First-principles data

r2SCAN+rVV10 predicts that SrBi$_{2}$Ta$_{2}$O$_{9}$(110) (Cmc2$_{1}$)/MoSe$_{2}$(0001) (P6$_{3}$/mmc) has a W$_{sep}$ of 0.317 J/m², a closest atomic contact across the interface of 2.85 Å and an interfacial dipole of 0.0915 eV.
r2SCAN+rVV10 predicts that I41/amd Sn(100) on Fm-3m GeTe(110) (remark: this method failed a lab check: work of separation) has a W$_{sep}$ of 0.623 J/m².
r2SCAN+rVV10 gives Pt$_{2}$Si(100) (I4/mmm)/Sr$_{3}$P$_{4}$(110) (Fdd2) (remark: this method failed a lab check: work of separation) a W$_{sep}$ of 1.69 J/m².
r2SCAN+rVV10 gives LaSn$_{3}$(100) (Pm$\bar{3}$m)/AlN(10$\bar{1}$0) (P6$_{3}$mc) (remark: this method failed a lab check: work of separation) a W$_{sep}$ of 2.04 J/m².
r2SCAN+rVV10 predicts that P4/nmm HfSiS(001) on Fm-3m Cs2TeCl6(100), fit 2 (remark: this method failed a lab check: work of separation) has a W$_{sep}$ of 0.148 J/m².
r2SCAN+rVV10 gives KZnF$_{3}$(110) (Pm$\bar{3}$m)/RbLuS$_{2}$(10$\bar{1}$4) (R$\bar{3}$m) a W$_{sep}$ of 0.671 J/m², a closest atomic contact across the interface of 2.16 Å and an interfacial dipole of -0.125 eV.
r2SCAN+rVV10 predicts that TmTl(111) (Pm$\bar{3}$m)/CoPt(101) (P4/mmm) has a W$_{sep}$ of 3.33 J/m², a closest atomic contact across the interface of 2.66 Å and a junction contact potential of -2.02 eV.
r2SCAN+rVV10 predicts that SiO$_{2}$(110) (I$\bar{4}$2d)/CaCN$_{2}$(01$\bar{1}$2) (R$\bar{3}$m) has a W$_{sep}$ of 1.02 J/m², a closest atomic contact across the interface of 1.75 Å and an interfacial dipole of 1.32 eV.
r2SCAN+rVV10 predicts that Fm-3m TiN(100) on Fm-3m Rb2PtCl6(100) (remark: this method failed a lab check: work of separation) has a W$_{sep}$ of 0.334 J/m².
r2SCAN+rVV10 predicts that Co$_{2}$FeAl(110) (Fm$\bar{3}$m)/GaAs(110) (F$\bar{4}$3m) (remark: this method failed a lab check: work of separation) has a W$_{sep}$ of 2.27 J/m².
r2SCAN+rVV10 predicts that P-3m1 La2O3(0001) on I4/mmm Ba2HfS4(001) has a W$_{sep}$ of 0.723 J/m², a closest atomic contact across the interface of 2.58 Å and an interfacial dipole of 0.294 eV.
r2SCAN+rVV10 gives MoSi$_{2}$(110) (I4/mmm)/Cu(111) (Fm$\bar{3}$m), coincidence cell 2 a W$_{sep}$ of 3.33 J/m², a closest atomic contact across the interface of 2.55 Å and a junction contact potential of -0.807 eV.
r2SCAN+rVV10 predicts that KHgF$_{3}$(110) (Pm$\bar{3}$m)/GaAs(110) (F$\bar{4}$3m) has a W$_{sep}$ of 1.41 J/m², a closest atomic contact across the interface of 1.85 Å and an interfacial dipole of -0.225 eV.
r2SCAN+rVV10 predicts that BaMg$_{2}$Sb$_{2}$(0001) (P$\bar{3}$m1)/Sc$_{2}$S$_{3}$(001) (Fddd) has a W$_{sep}$ of 0.705 J/m², a closest atomic contact across the interface of 2.47 Å and an interfacial dipole of -0.303 eV.
r2SCAN+rVV10 predicts that Ag$_{2}$O$_{3}$(010) (Fdd2)/MoTe$_{2}$(0001) (P6$_{3}$/mmc) has a W$_{sep}$ of 0.780 J/m², a closest atomic contact across the interface of 1.91 Å and an interfacial dipole of 2.00 eV.
r2SCAN+rVV10 gives SrHg(110) (Pm$\bar{3}$m)/CoPt(001) (P4/mmm) a W$_{sep}$ of 2.80 J/m², a closest atomic contact across the interface of 2.78 Å and a junction contact potential of -2.25 eV.
r2SCAN+rVV10 gives ZnSnF$_{6}$(01$\bar{1}$2) (R$\bar{3}$)/BN(110) (F$\bar{4}$3m) a W$_{sep}$ of 0.790 J/m², a closest atomic contact across the interface of 1.45 Å and an interfacial dipole of 0.868 eV.
r2SCAN+rVV10 predicts that BaTiO$_{3}$(100) (Amm2)/InSe(0001) (P$\bar{6}$m2) has a W$_{sep}$ of 0.338 J/m², a closest atomic contact across the interface of 2.99 Å and an interfacial dipole of 0.128 eV.
r2SCAN+rVV10 predicts that NbIr$_{3}$(100) (Pm$\bar{3}$m)/Cu(100) (Fm$\bar{3}$m) has a W$_{sep}$ of 4.09 J/m², a closest atomic contact across the interface of 2.44 Å and a junction contact potential of 0.383 eV.
r2SCAN+rVV10 predicts that Ag(100) (Fm$\bar{3}$m)/Li$_{3}$Sb(100) (Fm$\bar{3}$m) (remark: this method failed a lab check: work of separation) has a W$_{sep}$ of 1.33 J/m².
r2SCAN+rVV10 predicts that Mo(110) (Im$\bar{3}$m)/Bi$_{2}$Al$_{4}$O$_{9}$(001) (Pbam) (remark: this method failed a lab check: work of separation) has a W$_{sep}$ of 1.67 J/m².
r2SCAN+rVV10 predicts that Zr(10$\bar{1}$0) (P6$_{3}$/mmc)/HfZrO$_{4}$(001) (P2$_{1}$) [ferroelectric hafnia (100)] (remark: this method failed a lab check: work of separation) has a W$_{sep}$ of 2.64 J/m².
r2SCAN+rVV10 gives LaMg$_{2}$(100) (Fd$\bar{3}$m)/W(110) (Im$\bar{3}$m), coincidence cell 4 a W$_{sep}$ of 2.77 J/m², a closest atomic contact across the interface of 2.54 Å and a junction contact potential of -2.10 eV.
r2SCAN+rVV10 predicts that ScAlN$_{2}$(010) (Pmc2$_{1}$) [wurtzite (10-10)]/Ca$_{4}$P$_{2}$O(001) (I4/mmm) has a W$_{sep}$ of 1.32 J/m², a closest atomic contact across the interface of 2.46 Å and an interfacial dipole of -0.812 eV.